Calculated properties

r2SCAN gives orthorhombic MgHf2O5 (Cmcm, no. 63) a shear modulus μ of 69 GPa and a Young's modulus E of 181 GPa.
r2SCAN predicts that a (10-11)-oriented surface of hexagonal Y5Ge3 (P63/mcm, no. 193) has an E_vac − EF of 3.09 eV.
RPBE predicts that a (101)-oriented surface of tetragonal ScPt4Zn11 (P4/mmm, no. 123) (slab: large) (remark: relaxed again to a volume 8% larger than its try's) has a C adsorption energy (RPBE) of 3.00 eV, an O adsorption energy (RPBE) of -1.35 eV and a DFT-RPBE ΔΔE_ads(C − O) of 4.35 eV.
r2SCAN gives orthorhombic HoIrGe (Pnma, no. 62) an average volume per atom of 18.4 A^3/atom.
In the lab, Al2O3 (phase not stated) shows a mean surface energy of 0.905 J/m² (polycrystal). r2SCAN predicts that a (001)-oriented surface of monoclinic aluminium oxide (P21/c, no. 14) has a surface energy γ of 1.61 J m-2.
RPA on RPBE's orbitals, for r²SCAN's lowest face gives VZn3Ga3 (R-3m) a RPA surface energy of 1.16 J m-2.
Measurements on CdSO4 (Pmn21) find a formation enthalpy of -933.4 kJ/mol (single crystal, 298 K). HSE06 gives orthorhombic cadmium(II) sulfate (Cmcm, no. 63) a formation energy per atom of -1.45 eV/atom.
DD-RSH-CAM with spin-orbit coupling gives SrPbIn2Ge8N14 (P3) a calculated bandgap of 3.28 eV.
r2SCAN predicts that rhombohedral Ba4ZrSe6 (R-3c, no. 167) has a bulk modulus K of 41 GPa.
LDA predicts that pyrite-type CdS2 (Pa-3) has a crystal density of 4.89 g/cc and an energy above the convex hull of competing phases of 31 meV atom⁻¹.
r2SCAN gives cubic IrPt7Si4 (P-43m, no. 215) a crystal density of 15.16 g/cc, an energy above the convex hull of competing phases of -22 meV atom⁻¹, an atomization energy per atom of 6.25 eV/atom and an electronic density of states at the Fermi level N(EF) of 0.23 per eV per atom.
r²SCAN+rVV10 gives triclinic NaMgAl13Te20 (P1, no. 1) a crystal density of 4.41 g/cc, an energy above the convex hull of competing phases of 10 meV atom⁻¹ and an atomization energy per atom of 3.49 eV/atom.